Computed values

ScIrO4 in P21/c, interstitial C; r²SCAN; excess volume of the cell with one added C atom over the pristine cell: 10.8 Å^3; net cell magnetic moment change ΔM for one added C atom: 2 Bohr magnetons